First-principles data

formula & symmetry & case & theory & calculated largest energy gap near the Fermi level [eV] & calculated electronic gap between occupied and empty levels [eV] \\
\hline
ZnMg$_2$O$_3$ & P2$_1$/m, no. 11 & $\mathrm{V_{O}}^{0}$ defect (next to 3 Mg and 3 Zn), periodic cell with 24 atoms & HSE03 & 3.116 & 3.116 \\